Computed values

| Compound | Space group | Case | Functional | Result |
|---|---|---|---|---|
| Hf1 Mo2 Si4 Ti1 | Pm, no. 6 | - | GGA-PBEsol | formation enthalpy -0.55 eV/atom |
| Ge1 Si2 | P3m1, no. 156 | -3% uniaxial strain along [0001], other dimensions held | PET-OMat-S (machine-learned potential) | lowest Γ-point phonon frequency excluding acoustic modes (imaginary reported as negative) 69.93 cm⁻¹ |